DFT results

According to r²SCAN, an Al-on-In substitution (site 3 of 4) in As2GaIn2P in P3m1, No. 156 (1/12 substitution) has a unit cell dimension a of 4.146 Å, a length of lattice vector c of 20.40 Å, an avg. dopant–NN distance (4 neighbors) of 2.407 Å and a volume change per atom of -1.309 %.

According to PET-OMat-S (machine-learned potential), the (11-20) surface of Ba2In6Sn in P-3m1 (13.5 Å film) has a γ_surf of 0.43 J m⁻².

At the sX-LDA level, the (001) surface plane of F4Zr in P2_1/c, No. 14 (3.8 Å thick film) shows an EA of 5.56 eV.

At the PBEsol level, the (001) surface plane of MnNi5Pt6 in P2/m, No. 10 (12.9 Å thick film) shows a net spin moment of 0.66 μB per atom.